crystal	space group	functional	result
GaIrBa	P6₃/mmc	r2SCAN	nearest-neighbour bond length d(Ir–Ga) 2.47 angstrom; nearest-neighbour bond length d(Ba–Ir) 3.48 angstrom
IrTa₂Ti	Ama2	r2SCAN	bulk elastic modulus 234 GPa